First-principles data

PBE gives W₂TiVO₈ [Pmmm] (sheared by +5.4% between the [010] and [001] axes) (remark: doubtful) a shear stress of 2.863 GPa.
PBE gives PdAuSn8 [C222] (+2.25% shear strain between [001] and [100]) a shear stress of 0.568 GPa.
PBEsol gives Rh2Co4CuAl7 [Amm2] (+3.6% shear strain between [100] and [010]) (remark: doubtful) a shear stress of 4.848 GPa.
PBEsol gives Ti2Mo9Cu [C2/m] (+1.12% shear strain between [100] and [001]) (remark: doubtful) a shear stress of 1.018 GPa.
PBE predicts that ordered Ba₀.₅Sr₀.₅TiO₃ [I4mm] (sheared by +1.5% between the [001] and [100] axes) has a shear stress of 0.878 GPa.
GFN1-xTB (tight binding) gives ordered Hf₀.₂₅Ti₀.₇₅O₂ [P4̄m2] (sheared by +2.25% between the [110] and [001] axes) a shear stress of 1.355 GPa.
MACE-MPA-0 (machine-learned potential) gives La₂NiO₄ [Fmmm] (sheared by +6.75% between the [001] and [110] axes) a shear stress of 5.007 GPa.
PBEsol predicts that ordered In₀.₆₂₅Ga₀.₃₇₅ [Pmmm] (sheared by +4.5% between the [001] and [010] axes) has a shear stress of 0.143 GPa.